Simulation summary

| Formula | Space group | System | Theory | E$_{surf}$ [J m-2] |
|---|---|---|---|---|
| ZrAs$_2$(001) surface | P4/nmm | - | r2SCAN | 0.83 |
| Nb$_3$Cd(001) surface | C2/m | - | r2SCAN | 0.72 |
| kesterite Ag$_2$ZnSiSe$_4$(110) surface | - | - | r2SCAN+rVV10 | 0.60 |
| PbHfS$_3$(001) surface | Pnma | - | r2SCAN | 0.60 |
| Th$_2$RhCu$_2$(010) surface | Cmcm | - | PBEsol | 1.05 |
| CoNi$_2$B(110) surface | Pnma | - | r2SCAN | 2.41 |
| Ca$_4$Bi$_2$Se(311) surface | Fd$\bar{3}$m | - | r2SCAN | 0.54 |
| HfRuIrIn(110) surface | F$\bar{4}$3m | - | r2SCAN | 2.14 |
| BaLaGe$_2$(001) surface | Pmmn | - | r2SCAN | 0.23 |
| BaLaPd4GeSi3 | P4/nmm | (106) surface | PBEsol | 1.06 |
| BaSr$_2$GeO$_5$(100) surface | I4/mcm | - | r2SCAN | 1.00 |
| half-Heusler SmPtSb(110) surface | - | - | r2SCAN | 1.19 |
| LaNiB(001) surface | P4/nmm | - | r2SCAN | 0.50 |
| Pd$_2$RhTe$_2$Se(001) surface | Pnma | - | PBEsol | 0.57 |
| La$_3$Pd$_4$Zn$_7$(001) surface | C2/m | - | r2SCAN | 0.94 |
| ScFePd2 | I4/mmm | (112) surface | r2SCAN | 1.41 |